First-principles data

r2SCAN+rVV10 run on free-standing (112)-oriented anatase TiO2 film (I41/amd, 6 cation layers thick), HCl adsorbed on both faces, 1 per 29 Å² on each (remark: not checked against measurements; these methods wrongly put other TiO2 phases below rutile) finished: energy relative to the bulk rutile (P42/mnm) phase and free HCl at 0 K = 132.7 meV per cation, energy of the crystal that it was cut from relative to the bulk rutile (P42/mnm) phase = -4.3 meV per cation